Compound; Space group; Case; Theory; Result
W₂Al intermetallic; No. 164; (011̄1) slab, slab: large; the study of adsorption in BEEF-vdW (on RPBE's structures); spread of the adsorption energy of H over BEEF-vdW's ensemble 0.07 eV
yttrium nickel germanide YNiGe₂; No. 63; (131) slab; the study of adsorption in BEEF-vdW (on RPBE's structures); "spread of the adsorption energy of H over BEEF-vdW's ensemble 0.08 eV; spread of the adsorption energy of S over BEEF-vdW's ensemble 0.17 eV; spread of the adsorption energy of H less that of S over BEEF-vdW's ensemble 0.19 eV"